Calculated properties

HSE06+BSE predicts that NaLiCdTiO4 (space group No. 82) ((001) in-plane biaxial strain of +3%) has a binding energy of the first direct exciton of 0.779 eV, a spectral position of the lowest-energy bright exciton of 4.460 eV and a real part of the complex refractive index at 589 nm with excitonic effects of 2.001.